- junction between Si₁₋ₓGeₓ (x = 0.4375) and Si₀.₆₅₆₂₅Ge₀.₂₈₁₂₅Sn₀.₀₆₂₅ on a (001) Si substrate: HSE06+SOC barrier height for electrons going from Si₀.₅₆₂₅Ge₀.₄₃₇₅ to Si₀.₆₅₆₂₅Ge₀.₂₈₁₂₅Sn₀.₀₆₂₅ -0.074 eV, barrier height for holes going from Si₀.₅₆₂₅Ge₀.₄₃₇₅ to Si₀.₆₅₆₂₅Ge₀.₂₈₁₂₅Sn₀.₀₆₂₅ -0.052 eV, calculated band gap E_g of Si₀.₅₆₂₅Ge₀.₄₃₇₅ 0.816 eV, calculated band gap E_g of Si₀.₆₅₆₂₅Ge₀.₂₈₁₂₅Sn₀.₀₆₂₅ 0.691 eV
- film of RuAl(110) on SnO(001) (litharge structure): r²SCAN+rVV10 with HSE06 band edges n-type Schottky barrier height -0.28 eV
- Sc(0001)/antimonene monolayer contact: r²SCAN+rVV10 with HSE06 band edges (remark: the sheet didn't stay whole; this method failed a lab check: a barrier's change between two contacts, against spectra) n-type Schottky barrier height 1.066 eV, p-type Schottky barrier height 0.403 eV
- film of Sb(0001) on HfO₂(1̄11) (baddeleyite structure): r²SCAN+rVV10 with HSE06 band edges n-type Schottky barrier height 2.01 eV
- film of hexagonal La(0001) on orthorhombic ScAlN₂(010) [wurtzite (10-10)]: r²SCAN+rVV10 minimum distance across the interface d_min 2.72 angstrom, potential step due to the interface dipole 1.73 eV
- InAs(110)–Zr interface: r²SCAN with HSE06 band edges (remark: this method failed a lab check: a barrier's change between two contacts on one III–V crystal; this method failed a lab check: a barrier's change between two nitrides or other such compounds on Si or Ge) n-type Schottky barrier height -0.42 eV, p-type Schottky barrier height 0.67 eV
- In impurity on a mixed (Ge,Si) site at the interface between C49-TiSi₂(010) and Si₀.₅Ge₀.₅(001), 2D concentration of 1.62×10¹⁴ atoms per cm²: r2SCAN meta-GGA (remark: a nearly equal site gives another shift; the Fermi level reaches a band edge; an idealized interface; this method failed its lab check) Schottky barrier height change for electrons relative to the clean interface 0.19 eV
- Si(001)–Ru₂Si interface, with interfacial Ba: r²SCAN with HSE06 band edges (remark: this method failed its lab check) n-type Schottky barrier height 0.18 eV, p-type Schottky barrier height 0.94 eV